Simulation summary

Compound & System & Method & Remark & Nuclear quadrupole coupling constant C_Q of ⁶⁷Zn [MHz] & Quadrupole asymmetry parameter η \\
\hline
amorphous InGaZnO4 generated with a cooling rate of 270 K/ps & Zn atom (bonded to 4 O; to 3 O without the defect; 2.08 Å from the defect) at an O vacancy (charge +2; the missing O was bonded to 1 In and 3 Zn; nearest metals Zn at 1.9 Å, Zn at 2.1 Å, In at 2.6 Å, Zn at 2.9 Å and Ga at 3.3 Å) & r2SCAN & such values missed their lab check; a learned potential made the glass; includes a lasting rearrangement of the glass & 28.4 & 0.42 \\